We ran r2SCAN on r2SCAN+rVV10 geometries on a free-standing (-111) slab of monoclinic (P21/c) Hf0.5Zr0.5O2 with 6 cation layers (hafnium and zirconium occupying alternate planes, 2 H2O added to each face of the 44 Å² cell) (remark: not checked against measurements) and found that its energy relative to the bulk monoclinic (P21/c) phase and free H2O at 0 K is 48.0 meV per cation.
When a single platinum adatom at an A-type step, with its square microfacet, on Co(0001) is calculated with transition-state theory on r2SCAN+rVV10 with RPBE's prefactor (remark: this method missed its lab check on barriers; the prefactor is assumed, and may be tenfold off; only a scale, as the barrier is under 3 kT), the rate per path of descending the step by exchange (25 °C) is 8.1e+11 s⁻¹, the rate per path of descending the step by exchange (100 °C) is 9.3e+11 s⁻¹, the rate per path of descending the step by exchange (250 °C) is 1.1e+12 s⁻¹ and the rate per path of descending the step by exchange (400 °C) is 1.2e+12 s⁻¹.
When a Si vacancy (charge +2; 5.8 Å into the 4H-SiC from the interface at the Si face (0001) of 4H-SiC; nearest its centre are C at 0.5 Å, C at 1.6 Å and C at 1.6 Å) in a stack of SiO2/4H-SiC (polar faces) is calculated with PBEsol on HSE06 geometries (remark: atoms' shifts narrowly missed their lab check; one small model of the interface; atoms move off their sites), the initial-state Si 2p binding-energy shift caused by the defect (mean over 2 atoms 3.1 Å from the defect's centre, the 3rd highest in value of 3 sorts there) is 0.82 eV, the initial-state Si 2p binding-energy shift caused by the defect (mean over 2 atoms 3.1 Å from the defect's centre, the 2nd highest in value of 3 sorts there) is 0.90 eV, the initial-state Si 2p binding-energy shift caused by the defect (one atom 3.1 Å from the defect's centre, the highest in value of 3 sorts there) is 1.19 eV, the initial-state Si 2p binding-energy shift caused by the defect (mean over 2 atoms 3.2 Å from the defect's centre) is 1.17 eV and the initial-state C 1s binding-energy shift caused by the defect (one atom 3.5 Å from the defect's centre) is 0.98 eV.
We ran r2SCAN with semicore states on a Ga atom (bonded to 4 O at 1.83 to 1.87 Å) (the 2nd highest in coupling of 3 such) in amorphous In-Ga-Zn oxide (In:Ga:Zn = 1:4:1) (defect-free, quenched sample 6) (remark: such values missed their lab check; a learned potential made the glass) and found that its quadrupole coupling C_Q of ⁷¹Ga is -15.8 MHz.